DFT results

Formula  Space group  Case  Functional  Remark  Result
RbFeCl3  Pm-3m  -1.5% uniaxial strain along [001]  PBEsol+DMFT  -  max. long-lived d moment (PM state) 3.832 μ_B; largest equal-time local magnetic moment of any d shell 3.854 μ_B
HfZrCr6N8  Fmmm  -  PBEsol+DMFT  not the ground state  max. long-lived d moment (PM state) 2.914 μ_B; largest equal-time local magnetic moment of any d shell 3.158 μ_B
NbSn3S3Se5  Pm  -  PBEsol+DMFT  -  max. long-lived d moment (PM state) 0.151 μ_B; largest equal-time local magnetic moment of any d shell 1.663 μ_B; quasiparticle mass renormalisation 1.099
tetragonal MnPt₇  I4/mmm  +1.5% uniaxial strain along [110], other dimensions held  PBEsol+DMFT  -  max. long-lived d moment (PM state) 3.966 μ_B; largest equal-time local magnetic moment of any d shell 4.069 μ_B
orthorhombic Co₂La₂NiPt  Pmma  Pmma order with 100% unlike pairs  PBEsol+DMFT  -  max. long-lived d moment (PM state) 0.616 μ_B; largest equal-time local magnetic moment of any d shell 1.557 μ_B; quasiparticle mass renormalisation 1.985
monoclinic AgAu₆Ti  C2/m  -  PBEsol+DMFT  -  max. long-lived d moment (PM state) 0.337 μ_B; largest equal-time local magnetic moment of any d shell 1.685 μ_B; quasiparticle mass renormalisation 1.187
CrNbZn4  F-43m  -  PBEsol+DMFT  -  max. long-lived d moment (PM state) 1.744 μ_B; largest equal-time local magnetic moment of any d shell 2.769 μ_B; quasiparticle mass renormalisation 2.344
monoclinic KSe₂Ti  C2/c  on the lattice of RbTiSe2  PBEsol+DMFT  -  max. long-lived d moment (PM state) 0.723 μ_B; largest equal-time local magnetic moment of any d shell 1.580 μ_B
trigonal Co₃CuIn₂  P3m1  at 4.5 GPa  PBEsol+DMFT  -  max. long-lived d moment (PM state) 0.944 μ_B; largest equal-time local magnetic moment of any d shell 1.603 μ_B; quasiparticle mass renormalisation 2.482
monoclinic Br₄Cl₂RuTl₂  C2/m  -  PBEsol+DMFT  -  max. long-lived d moment (PM state) 1.714 μ_B; largest equal-time local magnetic moment of any d shell 2.116 μ_B
tetragonal ordered Nb₀.₇₅Ta₀.₂₅Mo  P4/mmm  -  PBEsol+DMFT  -  max. long-lived d moment (PM state) 0.082 μ_B; largest equal-time local magnetic moment of any d shell 1.755 μ_B; quasiparticle mass renormalisation 1.089
MoVTe4  P-3m1  -  PBEsol+DMFT  -  max. long-lived d moment (PM state) 0.781 μ_B; largest equal-time local magnetic moment of any d shell 2.012 μ_B; quasiparticle mass renormalisation 1.746
monoclinic Mn₂W₅  C2/m  -  PBEsol+DMFT  -  max. long-lived d moment (PM state) 1.256 μ_B; largest equal-time local magnetic moment of any d shell 2.296 μ_B; quasiparticle mass renormalisation 2.054
cubic In₂OTi₆  Fm3̄m  -  PBEsol+DMFT  -  max. long-lived d moment (PM state) 0.199 μ_B; largest equal-time local magnetic moment of any d shell 1.665 μ_B
tetragonal GdMn₂Si₂  I4/mmm  -  PBEsol+DMFT  -  max. long-lived d moment (PM state) 1.834 μ_B; largest equal-time local magnetic moment of any d shell 2.552 μ_B
TaW6Co  P4/mmm  -  PBEsol+DMFT  -  max. long-lived d moment (PM state) 0.903 μ_B; largest equal-time local magnetic moment of any d shell 1.643 μ_B; quasiparticle mass renormalisation 1.697
cubic NiOSe  P2₁3  -  PBEsol+DMFT  -  max. long-lived d moment (PM state) 0.370 μ_B; largest equal-time local magnetic moment of any d shell 1.149 μ_B; quasiparticle mass renormalisation 1.667
NbIr2Al6  Fmmm  -  PBEsol+DMFT  -  max. long-lived d moment (PM state) 0.327 μ_B; largest equal-time local magnetic moment of any d shell 1.683 μ_B; quasiparticle mass renormalisation 1.153
trigonal BaO₆RuTi  P312  -  PBEsol+DMFT  -  max. long-lived d moment (PM state) 1.473 μ_B; largest equal-time local magnetic moment of any d shell 2.117 μ_B
Co3Si  P63/mmc  -  PBEsol+DMFT  -  max. long-lived d moment (PM state) 0.351 μ_B; largest equal-time local magnetic moment of any d shell 1.461 μ_B; quasiparticle mass renormalisation 1.646
TiNi2Ga  P4/mmm  on the lattice of TiNi2Al  PBEsol+DMFT  -  max. long-lived d moment (PM state) 0.145 μ_B; largest equal-time local magnetic moment of any d shell 1.607 μ_B; quasiparticle mass renormalisation 1.266
cubic CoCuRhW  F4̄3m  -  PBEsol+DMFT  -  max. long-lived d moment (PM state) 0.462 μ_B; largest equal-time local magnetic moment of any d shell 1.512 μ_B; quasiparticle mass renormalisation 1.421
Nb2NiBi  P21/m  -0.5% biaxial strain in the (010) plane  PBEsol+DMFT  -  max. long-lived d moment (PM state) 0.136 μ_B; largest equal-time local magnetic moment of any d shell 1.749 μ_B; quasiparticle mass renormalisation 1.228
tetragonal OsPdSc₂  P4/mmm  on the lattice of Sc2OsNi  PBEsol+DMFT  -  max. long-lived d moment (PM state) 0.010 μ_B; largest equal-time local magnetic moment of any d shell 0.748 μ_B; quasiparticle mass renormalisation 1.003
Pt2Co5Ni3  P3m1  at 20 GPa  PBEsol+DMFT  -  max. long-lived d moment (PM state) 1.119 μ_B; largest equal-time local magnetic moment of any d shell 1.712 μ_B; quasiparticle mass renormalisation 2.245
tetragonal Co₄GeIr₂PtSi₄  I4mm  -  PBEsol+DMFT  -  max. long-lived d moment (PM state) 0.321 μ_B; largest equal-time local magnetic moment of any d shell 1.365 μ_B; quasiparticle mass renormalisation 1.441
AgNi2AlTe4  I-42m  -  PBEsol+DMFT  -  max. long-lived d moment (PM state) 0.245 μ_B; largest equal-time local magnetic moment of any d shell 1.032 μ_B; quasiparticle mass renormalisation 1.551
cubic Co₇Ti  Fm3̄m  -2.25% biaxial strain in the (001) plane  PBEsol+DMFT  -  max. long-lived d moment (PM state) 0.494 μ_B; largest equal-time local magnetic moment of any d shell 1.617 μ_B; quasiparticle mass renormalisation 1.740
tetragonal F₅FeRb₂  P4/mmm  +1.5% uniaxial strain along [001]  PBEsol+DMFT  -  max. long-lived d moment (PM state) 4.797 μ_B; largest equal-time local magnetic moment of any d shell 4.816 μ_B
NaCuMnTeSe  P3m1  -  PBEsol+DMFT  -  max. long-lived d moment (PM state) 4.747 μ_B; largest equal-time local magnetic moment of any d shell 4.774 μ_B
Cr3Si-type Mo₃Pt  -  -  PBEsol+DMFT  -  max. long-lived d moment (PM state) 0.136 μ_B; largest equal-time local magnetic moment of any d shell 1.781 μ_B; quasiparticle mass renormalisation 1.125
hexagonal SiSn₂Ti₃Zr₃  P6̄2m  -  PBEsol+DMFT  -  max. long-lived d moment (PM state) 0.138 μ_B; largest equal-time local magnetic moment of any d shell 1.643 μ_B; quasiparticle mass renormalisation 1.117